Simulation summary

Within r2SCAN+rVV10, an S atom (in CH3S; bonded to C, and to 2 Hf of the surface; accepting an H bond from O) of reacted MeSH (split into CH3S (on Hf) and H (on O)) on bare, unpassivated (-111) surface of the monoclinic polymorph of HfO2 (surface coverage 0.76 nm⁻²) (remark: other products may be lower) is found to have a bond length S-C of 1.82 Å, a shortest bond length S-Hf (to the surface) of 2.60 Å, a longest bond length S-Hf (to the surface) of 3.12 Å, a hydrogen-bond length from H to its acceptor (accepted from O) of 2.45 Å and a height above the adsorbate-free surface's top heavy atom of 0.9 Å.